Computed values

Q: What does DFT-HSE06 give for a (11-20)-oriented NiCu<sub>4</sub>Al<sub>2</sub> surface (space group R3m) (slab thickness = 6.6 Å) (remark: doubtful: it includes the strain energy of another functional's geometry)?
A: The surface energy is 1.37 J/m2.

Task: estimate the r²SCAN+SOC result for a (311)-oriented L12 TaIr<sub>3</sub> surface (space group Pm-3m) (slab thickness = 7.0 Å).
Answer: surface energy 3.57 J/m2

Q: What does SevenNet-0 (machine-learned potential) give for a (110)-oriented SrH<sub>4</sub>N<sub>2</sub> surface (space group I4<sub>1</sub>/amd) (slab thickness = 7.7 Å)?
A: The surface energy is 0.23 J/m2.

Q: What does WC give for a (110)-oriented RhNi<sub>3</sub>Si<sub>2</sub> surface (space group Pmc2<sub>1</sub>) (slab thickness = 9.6 Å) (remark: doubtful: it includes the strain energy of another functional's geometry)?
A: The surface energy is 2.84 J/m2.

Q: What does r²SCAN+rVV10 give for a (100)-oriented LaRh<sub>2</sub>B<sub>2</sub>N surface (space group I4/mmm) (slab thickness = 7.7 Å)?
A: The surface energy is 2.28 J/m2.

Task: estimate the PET-OMat-S (machine-learned potential) result for a (10-10)-oriented MgTiN<sub>2</sub> surface (space group R-3m) (slab thickness = 6.1 Å).
Answer: surface energy 3.30 J/m2

Task: estimate the r²SCAN+D4+SOC result for a (10-11)-oriented Li<sub>2</sub>CaAg<sub>2</sub>P<sub>2</sub> surface (space group R-3m) (slab thickness = 10.9 Å).
Answer: surface energy 1.13 J/m2

Q: What does DFT-HSE06 give for a (10-10)-oriented Zr<sub>6</sub>GeSb<sub>2</sub> surface (space group P-62m) (slab thickness = 6.5 Å) (remark: doubtful: it includes the strain energy of another functional's geometry)?
A: The surface energy is 1.64 J/m2.

Q: What does DFT-HSE06 give for a (311)-oriented AuIn<sub>2</sub> surface (space group Fm-3m) (slab thickness = 11.8 Å) (remark: doubtful: it includes the strain energy of another functional's geometry)?
A: The surface energy is 0.80 J/m2.

Task: estimate the r²SCAN+SOC result for the (11-20) surface of Ti2InN (space group R3m) (6.1 Å film) (remark: doubtful: it includes the strain energy of another functional's geometry).
Answer: surface energy 1.85 J/m2

Task: estimate the rMS-RPBEl result for a (110)-oriented C54 TiSi<sub>2</sub> surface (slab thickness = 4.1 Å) (remark: doubtful: it includes the strain energy of another functional's geometry).
Answer: surface energy 1.96 J/m2

Q: What does DFT-r2SCAN give for a (001)-oriented rock-salt ZrN surface (slab thickness = 20.5 Å)?
A: The surface energy is 1.56 J/m2.